low cristobalite (silicon dioxide) by PW91 (remark: doubtful: it includes the strain energy of another functional's geometry) => energy difference ΔE with respect to the C2221 phase -6.09 meV atom⁻¹